Simulation summary

Formula; Space group; Case; Theory; Result
Pt-Ni-Au compound Pt8NiAu; P4/m; -; LDA; "D(E) averaged from about 0.4 eV below to about 0.4 eV above EF 1.469 states/eV per atom; degree of spin polarisation around EF -8.79 %; largest local spin magnetic moment μ_spin 0.454 μB"
Cd-Zr-Zn compound Cd2Zr2Zn; I4/mmm; -; PBEsol; theoretical electronic band gap 0.00 eV
AuO2F6; P-1; at 3 GPa; r²SCAN+D3(BJ); "first-shell O bond distance (max.) 1.134 Å; ΔV/V0 -10.13 %"
Cd6MgSeTe6; R3m; -; PET-OMat-S+D3(BJ) (machine-learned potential); "C44 10.39 GPa; polycrystalline Poisson's ratio ν (Hill average) 0.363; isotropic aggregate VP 3.199 km/s; S-wave velocity of the polycrystalline material 1.485 km/s; Debye temperature (elastic) 154.6 K"